## electron-impact fragmentation of GeCl₃I gas into the cation GeCl₂I⁺ and the atomic anion Cl⁻
r2SCAN-D4//ωB97X-D3(BJ) results
remark: not checked against measurements
thermochemical threshold energy at 0 K: 8.23 eV